r²SCAN run on CAS2 (CaAl2Si2O8) [P-3] finished: wavenumber of the lowest-lying optical phonon at the Brillouin zone centre (negative if imaginary) = 120.3 1/cm, orientation-averaged phonon thermal conductivity at 300 K = 10.49 W/m·K, κ_lat ⊥ c at 300 K = 12.12 W/m·K, lattice thermal conductivity parallel to c (300 K) = 7.228 W/m·K, orientation-averaged phonon thermal conductivity at 300 K for isotopically pure material = 10.54 W/m·K [measured: CaAl2Si2O8 (anorthite, P-1): thermal conductivity = 1.68 W/(m K) (295 K), thermal conductivity = 1.68 W/(m K) (average over directions)]
PBEsol run on Ag2CuSbTe4 [I-42m], +1% uniaxial strain along [100] finished: wavenumber of the lowest-lying optical phonon at the Brillouin zone centre (negative if imaginary) = 37.31 1/cm
HSE06 run on Ti2VW [Fm-3m] finished: wavenumber of the lowest-lying optical phonon at the Brillouin zone centre (negative if imaginary) = 152.6 1/cm
MACE-MPA-0 (machine-learned potential) run on Hg6S3Se2Te [P3m1] finished: wavenumber of the lowest-lying optical phonon at the Brillouin zone centre (negative if imaginary) = 15.96 1/cm